Simulation summary

- ZnO, gallium–lithium complex (Ga_Zn–Li_Zn), charge state 0: r2SCAN Bader charge of Zn (one atom 3.9 Å from the defect's centre) 1.27 e, Bader charge of Zn (mean over 2 atoms 4.2 Å from the defect's centre) 1.27 e, Bader charge of Zn (one atom 4.3 Å from the defect's centre) 1.27 e, Bader charge of Zn (mean over 2 atoms 4.5 Å from the defect's centre) 1.27 e, Bader charge of Zn (one atom 4.7 Å from the defect's centre) 1.27 e
- InGaZnO4 [P2/m], Al on Ga's site next to a vacancy of Zn, Ga and Zn ordered in rows, charge -2: r2SCAN Bader charge of Zn (one atom 2.8 Å from the defect's centre) 1.33 e, Bader charge of O (one atom 3.1 Å from the defect's centre) -1.29 e, Bader charge of O (one atom 3.4 Å from the defect's centre) -1.44 e, Bader charge of Ga (one atom 3.5 Å from the defect's centre) 1.93 e, Bader charge of Zn (one atom 3.6 Å from the defect's centre) 1.32 e, Bader charge of O (one atom 3.6 Å from the defect's centre) -1.27 e
- one Zn atom on free-standing monolayer 1H-MoS2 with two neighbouring S vacancies in the upper face, where it lands from below: r²SCAN+rVV10 Bader charge of Zn 0.13 e, Hirshfeld moment of Zn 0.00 μB, net spin moment 0 μB, shortest Zn-S distance 3.14 Å
- cubic TaC [Fm-3m], zinc diffusion via vacancies, replacing carbon, with a carbon-site vacancy as its partner: r2SCAN Bader charge of Zn (in the lowest state) -0.95 e, magnetic moment of Zn (in the lowest state) 0.0 μB, relaxation volume (in the lowest state) 7.6 Å³, shortest Zn-Ta distance (in the lowest state) 2.39 Å
- lone zinc atom on a free-standing one-layer h-BN membrane with a 21.8° pentagon/heptagon tilt grain boundary of the N-N bonded type, adsorption site on approach from below: r²SCAN+rVV10 Bader charge of Zn 0.03 e, Hirshfeld moment of Zn 0.00 μB, net spin moment 0 μB, shortest Zn-N distance 3.29 Å, shortest Zn-B distance 3.64 Å